{"formula": "ScRh3Zn2", "sg": "P-3m1", "xc": "r²SCAN", "bulk modulus [GPa]": 177}
{"formula": "NbFeBa2O6", "sg": "Fm-3m, #225", "xc": "r²SCAN+U", "bulk modulus [GPa]": 165}